{"formula": "Ag2BaSe3SnTe", "sg": "P1", "xc": "HSE", "high-frequency dielectric constant": 7.15, "optical refractive index": 2.67, "optical anisotropy Δn": 0.301, "sub-bandgap reflectance": 0.208, "clamped-ion polarisability [Å³ per formula unit]": 37.4}
{"formula": "CuGeNO", "sg": "Pmc21", "case": "temperature: 300 K", "xc": "r²SCAN", "cubic anharmonic force as a percentage of the harmonic force at classical thermal displacements": 16, "percentage contribution of four-phonon processes to the scattering of heat-carrying phonons": 12, "percentage contribution of tunneling to thermal conductivity": 1}